Simulation summary

## bare Cu(111) surface, ordered monolayer of the phosphonic acid C6H2F5O3P (R-PO(OH)2 → RPO3H* + ½ H2, R = pentafluorophenyl), surface density 3.04 molecules per nm², 1 in each cell
r²SCAN+rVV10 on rev-vdW-DF2 geometries results
remark: not checked against measurements
grafting energy per molecule from the vapour onto the ungrafted surface (favourable when negative): -1.95 eV
substrate work function before coating: 4.94 eV

## bare Ta(110) surface, ordered monolayer of the thiol C4H10S (R-SH → RS* + ½ H2, R = butyl), surface density 5.21 molecules per nm², 2 in each cell
r²SCAN+rVV10 on rev-vdW-DF2 geometries results
remark: not checked against measurements
grafting energy per molecule from the vapour onto the ungrafted surface (favourable when negative): -3.14 eV
substrate work function before coating: 5.02 eV

## bare Au(111), ordered monolayer of the phosphonic acid C8H19O3P (R-PO(OH)2 → RPO3H* + ½ H2, R = octyl), 3.43 molecules per nm², 1 per cell
rev-vdW-DF2 results
remark: not checked against measurements; without the herringbone reconstruction
grafting energy per molecule from the vapour onto the ungrafted surface (favourable when negative): -1.00 eV
monolayer formation energy per unit area from the uncoated surface and the gas (negative if favourable): -3.4 eV/nm²
substrate work function before coating: 5.46 eV

## adsorbate-free anatase TiO2(101), ordered monolayer of the thiol C6H6S (R-SH → RS* + H*, R = phenyl, H* on a surface anion), surface density 3.45 molecules per nm², 2 in each cell
rev-vdW-DF2 results
remark: not checked against measurements
grafting energy per molecule from the vapour onto the ungrafted surface (favourable when negative): -0.96 eV
monolayer formation energy per unit area from the uncoated surface and the gas (negative if favourable): -3.3 eV/nm²

## bare W(110) surface, ordered monolayer of the amine C4H11N (R-NH2 → RNH2*, R = butyl), surface density 3.54 molecules per nm², 1 in each cell
BEEF-vdW on rev-vdW-DF2 geometries results
remark: not checked against measurements
grafting energy per molecule from the vapour onto the ungrafted surface (favourable when negative): -1.08 eV
substrate work function before coating: 5.05 eV

## bare Ru(0001) surface, ordered monolayer of the sulfonic acid C8H18O3S (R-SO3H → RSO3* + ½ H2, R = octyl), surface density 3.97 molecules per nm², 1 in each cell
rev-vdW-DF2 results
remark: not checked against measurements
grafting energy per molecule from the vapour onto the ungrafted surface (favourable when negative): -2.35 eV
monolayer formation energy per unit area from the uncoated surface and the gas (negative if favourable): -9.3 eV/nm²
substrate work function before coating: 5.35 eV

## clean TiN(100) surface, ordered monolayer of the alkyne C10H18 (R-C≡CH → RCC* + ½ H2, R = octyl), surface density 4.48 molecules per nm², 2 in each cell
optB88-vdW on rev-vdW-DF2 geometries results
remark: not checked against measurements
grafting energy per molecule from the vapour onto the ungrafted surface (favourable when negative): -1.29 eV

## bare Ir(111) surface, ordered monolayer of the phosphonic acid C8H19O3P (R-PO(OH)2 → RPO3H* + ½ H2, R = octyl), surface density 3.93 molecules per nm², 1 in each cell
rev-vdW-DF2 results
remark: not checked against measurements; a thicker slab probably binds a little more strongly
grafting energy per molecule from the vapour onto the ungrafted surface (favourable when negative): -1.91 eV
monolayer formation energy per unit area from the uncoated surface and the gas (negative if favourable): -7.5 eV/nm²

## ZrO2(-111) (monoclinic, clean surface), ordered monolayer of the amine C18H39N (R-NH2 → RNH2*, R = octadecyl), surface density 2.25 molecules per nm², 1 in each cell
r²SCAN+rVV10 on rev-vdW-DF2 geometries results
remark: not checked against measurements
grafting energy per molecule from the vapour onto the ungrafted surface (favourable when negative): -2.91 eV

## bare monoclinic HfO2(001), ordered monolayer of the amine C12H27N (R-NH2 → RNH2*, R = dodecyl), 2.53 molecules per nm², 2 per cell
BEEF-vdW on rev-vdW-DF2 geometries results
remark: not checked against measurements; includes a rearrangement of the surface
grafting energy per molecule from the vapour onto the ungrafted surface (favourable when negative): -2.03 eV

## bare Mo(110), ordered monolayer of the alkyne C20H38 (R-C≡CH → RCC* + ½ H2, R = octadecyl), 3.58 molecules per nm², 1 per cell
BEEF-vdW on rev-vdW-DF2 geometries results
remark: not checked against measurements
grafting energy per molecule from the vapour onto the ungrafted surface (favourable when negative): -4.20 eV
substrate work function before coating: 4.79 eV

## bare Co(0001) surface, ordered monolayer of the amine C4H11N (R-NH2 → RNH2*, R = butyl), surface density 4.76 molecules per nm², 1 in each cell
optB88-vdW on rev-vdW-DF2 geometries results
remark: not checked against measurements
grafting energy per molecule from the vapour onto the ungrafted surface (favourable when negative): -1.17 eV

## bare Pt(111), ordered monolayer of the thiol C6H6S (R-SH → RS* + ½ H2, R = phenyl), 4.28 molecules per nm², 2 per cell
r²SCAN+rVV10 on rev-vdW-DF2 geometries results
remark: not checked against measurements
grafting energy per molecule from the vapour onto the ungrafted surface (favourable when negative): -1.82 eV
substrate work function before coating: 5.84 eV

## WO3(001) (monoclinic, clean surface), ordered monolayer of the carboxylic acid C7H6O2 (R-COOH → RCOO* + H*, R = phenyl, H* on a surface anion), surface density 3.69 molecules per nm², 2 in each cell
r²SCAN+rVV10 on rev-vdW-DF2 geometries results
remark: not checked against measurements; protons moved, so the layer isn't quite the equation's product
grafting energy per molecule from the vapour onto the ungrafted surface (favourable when negative): -1.68 eV

## clean AlN(10-10) surface, ordered monolayer of the thiol C8H18S (R-SH → RS* + H*, R = octyl, H* on a surface anion), surface density 3.24 molecules per nm², 1 in each cell
optB88-vdW on rev-vdW-DF2 geometries results
remark: not checked against measurements
grafting energy per molecule from the vapour onto the ungrafted surface (favourable when negative): -3.92 eV

## bare Rh(111) surface, ordered monolayer of the thiol C18H38S (R-SH → RS* + ½ H2, R = octadecyl), surface density 4.02 molecules per nm², 1 in each cell
rev-vdW-DF2 results
remark: not checked against measurements
grafting energy per molecule from the vapour onto the ungrafted surface (favourable when negative): -3.50 eV
monolayer formation energy per unit area from the uncoated surface and the gas (negative if favourable): -14.1 eV/nm²
substrate work function before coating: 5.49 eV

## pristine α-Al2O3(0001), ordered monolayer of the alcohol C18H38O (R-OH → RO* + H*, R = octadecyl, H* on a surface anion), surface density 3.41 molecules per nm², 2 in each cell
rev-vdW-DF2 results
remark: not checked against measurements
grafting energy per molecule from the vapour onto the ungrafted surface (favourable when negative): -3.15 eV
monolayer formation energy per unit area from the uncoated surface and the gas (negative if favourable): -10.7 eV/nm²

## bare Cu2O(111), ordered monolayer of the phosphonic acid C11H26NO3P (R-PO(OH)2 → RPO3H* + H*, R = 11-aminoundecyl, H* on a surface anion), 3.23 molecules per nm², 1 per cell
rev-vdW-DF2 results
remark: not checked against measurements; a non-stoichiometric surface may be more stable; includes a rearrangement of the surface
grafting energy per molecule from the vapour onto the ungrafted surface (favourable when negative): -3.07 eV
monolayer formation energy per unit area from the uncoated surface and the gas (negative if favourable): -9.9 eV/nm²

## bare Ag(111) surface, ordered monolayer of the thiol C8H18S (R-SH → RS* + ½ H2, R = octyl), surface density 4.63 molecules per nm², 1 in each cell
rev-vdW-DF2 results
remark: not checked against measurements; without the metal adatoms that real thiolates bind
grafting energy per molecule from the vapour onto the ungrafted surface (favourable when negative): -1.31 eV
monolayer formation energy per unit area from the uncoated surface and the gas (negative if favourable): -6.1 eV/nm²

## (101) surface of α-cristobalite SiO2 with a single-silanol density of 4.9 nm⁻², ordered monolayer of the silanetriol C2H8O3Si (O-H* + R-Si(OH)3 → O-Si(OH)2R* + H2O, R = ethyl), surface density 2.45 molecules per nm², 1 in each cell
optB88-vdW on rev-vdW-DF2 geometries results
remark: not checked against measurements; the silanes aren't cross-linked
grafting energy per molecule from the vapour onto the ungrafted surface (favourable when negative): -1.10 eV

## bare wurtzite ZnO(10-10), ordered monolayer of the thiol C12H26S (R-SH → RS* + H*, R = dodecyl, H* on a surface anion), surface density 3.98 molecules per nm², 2 in each cell
BEEF-vdW on rev-vdW-DF2 geometries results
remark: not checked against measurements
grafting energy per molecule from the vapour onto the ungrafted surface (favourable when negative): -2.35 eV